According to rev-vdW-DF2, InSiTe3 in P-31m has an average volume per atom of 31.2 Å^3/atom. According to DFT (LDA), Zr₂FeIr₂CoGa₂ in P-4m2 has a N(E) within ~0.2 eV of E_F of 0.476 states/eV per atom, a spin polarization near the Fermi level of -13.54 % and a maximum atom-resolved spin moment of 0.738 μB. At the r²SCAN+SOC level, intermetallic AgCu₂Bi₄ in R-3m shows a N(E) within ~0.2 eV of E_F of 0.450 states/eV per atom. According to DFT (r2SCAN), MoMnAs (molybdenum manganese arsenide) in P-43m (uniaxial strain ∥ [110]: +0.75%) has a theoretical bandgap of 0.00 eV. According to DFT (r2SCAN), CuZnS₂O₈ in C2/m (under biaxial strain of +0.75% in the (001) plane) has a net spin moment of 0.08 μB per atom. According to PET-OMat-S (machine-learned potential), Fe₃Ga₂Si₄ (iron gallium silicide) in Cmcm has a G_H of 92.62 GPa, an aggregate Young's modulus Y (VRH) of 234.1 GPa, a VRH Poisson's ratio of 0.264, a longitudinal sound velocity v_l (polycrystalline) of 6.862 km/s, a polycrystalline transverse sound velocity of 3.886 km/s and a Debye temperature from elastic constants of 552.7 K. According to DFT-PBEsol, intermetallic MoOs₃ in Pmmn has a N(E) within ~0.2 eV of E_F of 0.769 states/eV per atom. At the LDA (VWN) level, ScRhPtSn in I-4m2 shows a theoretical bandgap of 0.00 eV. At the DFT-PBEsol level, ordered InAs₀.₈₇₅Sb₀.₁₂₅ in R3 (uniaxial strain ∥ [11-20]: -1.5%) shows a strain energy of 1.292 meV atom⁻¹ and a uniaxial normal stress (compression negative) of -1.034 GPa. According to r²SCAN+D3(BJ), WSSe in P3m1 (under biaxial strain of -0.75% in the (0001) plane) has an effective mass of electrons of 0.42 m_e. At the hybrid DFT (HSE06) level, CaAgTeF in P4/nmm (-0.5% uniaxial strain along [001]) shows an avg. transverse strain ε_T of 0.151 %. At the vdW-DF3-opt1 level, intermetallic Hf₂Pd₂GaBi in P-4m2 shows a second-order elastic constant C33 of 183.8 GPa, a second-order elastic constant C44 of 57.60 GPa, a VRH Poisson's ratio of 0.326, a longitudinal sound velocity v_l (polycrystalline) of 4.141 km/s, a polycrystalline transverse sound velocity of 2.106 km/s and a Debye temperature from elastic constants of 256.7 K. At the optB86b-vdW level, tetradymite-type Bi₂Te₂Se (uniaxial strain ∥ [11-20]: +3%) shows an average volume per atom of 32.9 Å^3/atom. At the hybrid DFT (HSE06) level, Mo₃GaC₂ (molybdenum gallium carbide) in P6₃/mmc (same cell size and shape as Cr₃GaC₂) shows a theoretical bandgap of 0.00 eV. According to PET-OMat-S (machine-learned potential), intermetallic FeCo₈ in I4/mmm (remark: without LO-TO splitting) has a highest-frequency Γ mode without LO–TO splitting of 248 cm^-1. At the HSEsol level, WSnO4 in Pnna (+4.5% shear strain between [001] and [100]) shows a theoretical bandgap of 2.21 eV. In the lab, unstrained WSnO4 (α (orthorhombic), Pnna) shows a band gap of 1.7 eV (indirect, approximate). According to hybrid DFT (HSE06), AgAlS₂ (silver aluminum sulfide) in Amm2 (same cell size and shape as AgAlSe₂) (remark: doubtful: a control may not isolate what it is meant to, or may not be quite as described) has an optical reflectance for 589 nm light of 18.52 %, a RI at 589 nm of 2.502, an extinction coefficient at 589 nm of 0.135, a RI at 193 nm of 2.322 and an extinction coefficient at 193 nm of 1.290. In experiments on unstrained AgAlS2 (chalcopyrite, I-42d), the refractive index is 2.3. According to MACE-MPA-0 (machine-learned potential), intermetallic Fe₃Zn in Immm has a ΔE_f of 0.04 eV atom⁻¹. According to DFT (LDA), ZnC2N2S2 in C2/c has an effective mass of electrons of 1.09 m_e. At the hybrid DFT (HSE06) level, MgPb2Zn3Te6 in Pmm2 shows an average volume per atom of 35.3 Å^3/atom. At the MACE-MPA-0 (machine-learned potential) level, CoPtNi3Al5 in I4/mmm shows an average volume per atom of 12.4 Å^3/atom. According to DFT (LDA), Li₂BeSiTe₄ in Ama2 (remark: doubtful: it includes the strain energy of another functional's geometry) has a ΔE_f of -0.35 eV atom⁻¹. According to DFT (r2SCAN), intermetallic MnCo₄Pt in P2/m (uniaxial strain ∥ [100]: +4.5%) has a net spin moment of 1.88 μB per atom. According to DFT (r2SCAN), TaGe2 in C2/m has a N(E) within ~0.2 eV of E_F of 0.509 states/eV per atom.